{"compound": "0.5 ML O(3-fold hollow)/Mo(110)-(2×1)", "system": "surface Mo atom (bonded to 2 O and 10 Mo, and to N of the adsorbate; 1.0 Å below the adsorbate-free surface's top heavy atom) beside intact adsorbed Ti(NMe2)4, surface coverage 0.89 nm⁻²", "method": "r2SCAN+rVV10", "remark": "at best metastable, as a reacted form is lower", "shortest bond length Mo-O [Å]": 2.07, "longest bond length Mo-O [Å]": 2.12, "shortest bond length Mo-Mo [Å]": 2.54, "longest bond length Mo-Mo [Å]": 3.29, "bond length Mo-N (to the adsorbate) [Å]": 2.39}